Computed values

formula & symmetry & system & theory & result & observed \\
\hline
Rb₂KSbBr₆ & Fm3̄m, no. 225 & - & r2SCAN & volume per atom 40.5 Å³ per atom & - \\
K₃V₃O₈ & P3̄m1, no. 164 & - & r2SCAN+U & theoretical density 3.25 g/cc; energy above the convex hull of competing phases -18 meV per atom & - \\
Mg₂GaSbO₆ & R3, no. 146 & - & r2SCAN & theoretical density 5.30 g/cc; energy above the convex hull of competing phases -1 meV per atom; cohesive energy 4.90 eV/atom & - \\
MgZn2Te3 & Cc & (13-3) surface & r2SCAN+rVV10 & surface energy per unit area 0.44 J/m2 & - \\
orthorhombic magnesium germanium nitride(100) & - & - & r2SCAN & ionization potential (IP) 4.97 eV & - \\
LaAuSb2 & P4/nmm & - & HSE06 with spin-orbit coupling & HSE06 band gap reduction due to spin-orbit coupling 0.00 eV; band gap calculated using HSE06 without spin–orbit coupling 0.00 eV & - \\
Sr₁₆V₈O₃₁ & P1, no. 1 & - & r2SCAN+U & formation energy from the elements -2.98 eV/atom & - \\
LiSb3O4Cl2 & Amm2 & - & HSE06 & computed bandgap energy 2.90 eV & - \\
Ti2SiC & P63/mmc & no spin & r2SCAN & theoretical density 4.39 g/cc; cohesive energy 6.27 eV/atom; density of states at the Fermi level 0.358 per eV per atom & - \\
MnFeCo₂ & Fm3̄m, no. 225 & - & r2SCAN with spin-orbit coupling in second variation & μ_orb of the most magnetic atom (r2SCAN) 0.006 μB & - \\
chalcopyrite-type CuPN₂ & - & - & HSE06, without spin-orbit coupling & computed energy gap of the cell's light-absorbing material 3.33 eV & - \\
Cu5V2O10 & P21/c & - & r2SCAN+U & theoretical density 4.84 g/cc; energy above the convex hull of competing phases 15 meV per atom & density = 4.96 g/cm³ (stoiberite, calculated from X-ray cell) \\
AcVO₄ & I4₁/a, no. 88 & - & r2SCAN & theoretical density 6.54 g/cc; cohesive energy 6.55 eV/atom & - \\
GeSi₂As₃ & C2/m, no. 12 & - & rev-vdW-DF2 & total magnetic moment per atom 0.00 μB per atom & - \\
KLiMn2Si4O12 & C2/m & - & r2SCAN+U & total magnetic moment per atom 0.00 μB per atom & - \\
MgHgSn₂P₄ & I4̄, no. 82 & - & HSE06 & volume per atom 25.1 Å³ per atom & - \\
Mn₃Fe₃Ga₂(100) & Pmmm, no. 47 & - & r2SCAN & surface energy per unit area 1.86 J/m2 & - \\
Zr₂CoGe₂(201̄) & C2/m, no. 12 & - & r2SCAN & work function 3.37 eV & - \\
SrY₂Si₃O₁₀(010) & P1̄, no. 2 & - & r2SCAN & ionization potential (IP) 6.09 eV & - \\
Ti3Os & Fm-3m & - & r2SCAN & total magnetic moment per atom 0.69 μB per atom & - \\
Mn₅Ga₆ & C2/m, no. 12 & - & PBEsol+DMFT at 600 K with a fixed double counting, paramagnetic & PM-state E_gap (DMFT) 0.0 eV; max. local √⟨m_z²⟩ (DMFT) 3.32 μB; largest long-time local moment (z component, paramagnetic DMFT) 3.10 μB & - \\
BaPtSi3 & I4mm & - & the RPA on the bulk modulus (on r2SCAN's orbitals) & B0 (RPA) 105 GPa & - \\
ZnGaAsS(010) & Pmn2₁, no. 31 & - & r2SCAN+rVV10 & ionization potential (IP) 5.09 eV & - \\
Ni₂GaAs(101̄) & P2₁/c, no. 14 & spin-restricted & r2SCAN & surface energy per unit area 1.31 J/m2 & - \\